{"compound": "am-InGaZnO4", "system": "In atom (bonded to 6 O; 2.61 Å from the defect) at interstitial H (charge +1; as a hydroxyl; nearest metals Zn at 2.3 Å, In at 2.5 Å, In at 2.6 Å, Ga at 2.8 Å and Zn at 3.0 Å)", "method": "r²SCAN", "remark": "not checked against measurements; a learned potential made the glass; without the cell's charged background, about 0.2 eV higher per unit of positive charge; with the core hole its sign may differ", "In 1s binding energy shift without final-state effects, relative to the In average in the defect-free film [eV]": -0.48, "initial-state In 1s core-level binding energy shift relative to the same atom in the defect-free structure [eV]": 0.11}